Mg₄ZrAg₅ [P4/mmm, #123]; WC; calculated electronic band gap: 0.0 eV
SnPb₂TeO₄Br₂ [Amm2, #38], (100) plane strained biaxially by -2.4%; HSE; calculated electronic band gap: 2.2 eV
Au₆InSn [Cmmm, #65]; rSCAN; calculated electronic band gap: 0.0 eV
Rb2VSeCl5 [I4mm], on the lattice of Rb2NbSeCl5; HSE; calculated electronic band gap: 2.1 eV
CoNi₃Pt₄ [I4/mmm, #139]; PBEsol+DMFT; calculated electronic band gap: 0.0 eV
CrMn3 [Pm-3m]; r²SCAN+SOC; calculated electronic band gap: 0.0 eV
La₄GeSi₃ [Pmm2, #25], (001) plane strained biaxially by +1.5%; HISS; calculated electronic band gap: 0.0 eV
O1-nickel dioxide [P3̄m1, #164], under +1.12% shear between [112̄0] and [11̄00]; DD-r²SCANH (remark: doubtful: the k-points may have missed a band edge, or a crossing of bands); calculated electronic band gap: 2.2 eV
BeMnTe₂ [I4̄2d, #122], lattice parameters set to BeZnTe₂ values; HSE; calculated electronic band gap: 1.5 eV
C8H4N2Se2 [P21/c], at 1 GPa; r²SCAN+D3(BJ)-ATM; calculated electronic band gap: 2.9 eV
TaPd₆Zn [P4/mmm, #123], external pressure of 12 GPa; HSE; calculated electronic band gap: 0.0 eV
Na₂SnS₂Te [Imm2, #44], lattice parameters set to Ag₂SnS₂Te values; HSE; calculated electronic band gap: 2.6 eV